Calculated properties

Q: What does PBEsol give for ordered Hf₀.₅Zr₀.₅Si (Pmm2)?
A: The density of states within about 0.4 eV of the Fermi level is 0.407 states/eV per atom.

Task: estimate the PBEsol result for Ge₂GaSb₃Se₈ (C222).
Answer: density of states within about 0.4 eV of the Fermi level 0.343 states/eV per atom

Q: What does PBEsol give for Ti₇NiSi₈ (Pm)?
A: The density of states within about 0.4 eV of the Fermi level is 0.582 states/eV per atom.

Task: estimate the LDA result for Ti3MoSi8 (C222).
Answer: density of states within about 0.4 eV of the Fermi level 0.332 states/eV per atom

Task: estimate the GFN1-xTB (tight binding) result for NbMo₃S₈ (Imm2) (-2.4% uniaxial strain along [100], other dimensions held).
Answer: density of states within about 0.4 eV of the Fermi level 0.302 states/eV per atom, energy relative to the unstrained cell 4.326 meV/atom and uniaxial stress, positive in tension -3.704 GPa

Task: estimate the LDA result for Sb₁₀Se₃ (R3̄m).
Answer: density of states within about 0.4 eV of the Fermi level 0.188 states/eV per atom

Q: What does PW91 give for Pb₃NAs (Pnma)?
A: The density of states within about 0.4 eV of the Fermi level is 0.366 states/eV per atom.

Task: estimate the r2SCAN result for AgMn₃Fe₂O₈ (R3m) (at 3 GPa).
Answer: density of states within about 0.4 eV of the Fermi level 0.524 states/eV per atom, spin polarisation near the Fermi level -89.41 % and largest spin moment on one atom 3.880 μB

Task: estimate the PBE result for δ-molybdenum mononitride (P6₃mc).
Answer: density of states within about 0.4 eV of the Fermi level 0.403 states/eV per atom

Task: estimate the r2SCAN result for Fe2NiB3 (Cmcm) (-4.5% biaxial strain in the (001) plane).
Answer: density of states within about 0.4 eV of the Fermi level 0.381 states/eV per atom, spin polarisation near the Fermi level -7.46 % and largest spin moment on one atom 0.841 μB

Q: What does SCAN give for Ta₃V₇Si₆ (P6̄2m) (on the lattice of Ta3V7Ge6)?
A: The density of states within about 0.4 eV of the Fermi level is 0.673 states/eV per atom.

Task: estimate the PBEsol result for AlCu (R3̄m).
Answer: density of states within about 0.4 eV of the Fermi level 0.329 states/eV per atom

Q: What does PBEsol give for CoIrNi2Si8 (R-3m) (-1% uniaxial strain along [0001])?
A: The density of states within about 0.4 eV of the Fermi level is 0.208 states/eV per atom, the energy relative to the unstrained cell is 1.038 meV/atom and the uniaxial stress, positive in tension is -2.615 GPa.

Task: estimate the rVV10 result for Ge₂SbGaTe₅ (P3m1).
Answer: density of states within about 0.4 eV of the Fermi level 0.389 states/eV per atom

Task: estimate the r2SCAN result for SnPbGe₂ (Cm).
Answer: density of states within about 0.4 eV of the Fermi level 0.096 states/eV per atom

Task: estimate the PBE result for Co2Al13Cd (Amm2) (-0.5% biaxial strain in the (001) plane).
Answer: density of states within about 0.4 eV of the Fermi level 0.410 states/eV per atom, energy relative to the unstrained cell 0.362 meV/atom and mean in-plane stress, positive in tension -0.757 GPa

Q: What does r2SCAN give for CoNiSi₄ (R3̄m)?
A: The density of states within about 0.4 eV of the Fermi level is 0.187 states/eV per atom.

Task: estimate the PBE result for ZrNb2H4 (I41/a).
Answer: density of states within about 0.4 eV of the Fermi level 0.444 states/eV per atom

Q: What does r2SCAN+rVV10 give for MgCuSe₂ (P4mm)?
A: The density of states within about 0.4 eV of the Fermi level is 0.329 states/eV per atom.

Q: What does r2SCAN give for Hf₃SiNb₂N₆ (P3̄m1)?
A: The density of states within about 0.4 eV of the Fermi level is 0.305 states/eV per atom.

Q: What does PBE give for a sheet of CuO?
A: The density of states within about 0.4 eV of the Fermi level is 0.453 states/eV per atom.

Q: What does r2SCAN give for ordered NbS₀.₅Se₁.₅ (P6̄m2) (remark: doubtful)?
A: The density of states within about 0.4 eV of the Fermi level is 0.692 states/eV per atom.

Q: What does r2SCAN give for ordered Sn₀.₂₅Si₀.₇₅ (P3m1) (+3% shear strain between [11-20] and [0001])?
A: The density of states within about 0.4 eV of the Fermi level is 0.143 states/eV per atom, the energy relative to the unstrained cell is 2.570 meV/atom and the shear stress is 1.172 GPa.

Q: What does PBE give for Al13Os4 (C2/m) (+0.75% uniaxial strain along [100])?
A: The density of states within about 0.4 eV of the Fermi level is 0.251 states/eV per atom, the energy relative to the unstrained cell is 0.577 meV/atom and the uniaxial stress, positive in tension is 1.562 GPa.

Task: estimate the PBE+D3(BJ) result for LiC12 (P6/mmm) (+2.4% uniaxial strain along [1-100]).
Answer: density of states within about 0.4 eV of the Fermi level 0.130 states/eV per atom, energy relative to the unstrained cell 14.17 meV/atom and uniaxial stress, positive in tension 21.89 GPa

Task: estimate the PBE result for PdBrI (R3m).
Answer: density of states within about 0.4 eV of the Fermi level 1.229 states/eV per atom

Q: What does LDA give for PdCo₂Si₃ (P4mm) (remark: doubtful)?
A: The density of states within about 0.4 eV of the Fermi level is 0.626 states/eV per atom and the spin polarisation near the Fermi level is -3.14 %.

Q: What does r2SCAN give for Ag₁₂Sn₃Sb (Pmm2) (-3% uniaxial strain along [100])?
A: The density of states within about 0.4 eV of the Fermi level is 0.242 states/eV per atom, the energy relative to the unstrained cell is 4.474 meV/atom and the uniaxial stress, positive in tension is -2.612 GPa.

Task: estimate the PW91 result for Ti₅Sn₃ (P6₃/mcm) (+1.2% biaxial strain in the (0001) plane).
Answer: density of states within about 0.4 eV of the Fermi level 0.978 states/eV per atom

Task: estimate the PW91 result for CoNiO2 (Fd-3m) (remark: doubtful).
Answer: density of states within about 0.4 eV of the Fermi level 1.169 states/eV per atom

Task: estimate the AM05 result for Mo₃ReS₈ (Pmm2).
Answer: density of states within about 0.4 eV of the Fermi level 0.240 states/eV per atom

Q: What does PW91 give for MnTe (R-3m) (remark: doubtful)?
A: The density of states within about 0.4 eV of the Fermi level is 0.247 states/eV per atom.